| Formula | Symmetry | Theory | Density of states at the Fermi energy [states/eV per atom] | Average Fermi velocity [10⁵ m/s] | Voigt–Reuss–Hill shear modulus [GPa] | Young's modulus E in the Hill approximation [GPa] | C11 [GPa] | C12 [GPa] |
|---|---|---|---|---|---|---|---|---|
| rock-salt ScSb | Fm-3m | PBEsol | 0.178 | 6.838 | 36.60 | 93.89 | 169.1 | 23.38 |